Computed values

formula	symmetry	theory	bulk modulus [GPa]
Sc4Co2CuGa	R-3m	r²SCAN	94
antiperovskite Ce3AlN	Pm-3m	r²SCAN	47
YZrMo4	F-43m	r²SCAN	170
Cu6AuSi	P-6m2	r²SCAN	162
Sc2Si3	Fdd2	r²SCAN	108
Mg3NbPt12	P4/mmm	r²SCAN	219
TaMnFeGa	F-43m	r²SCAN	156
Ag9Ga2Sn	P4/mmm	r²SCAN	94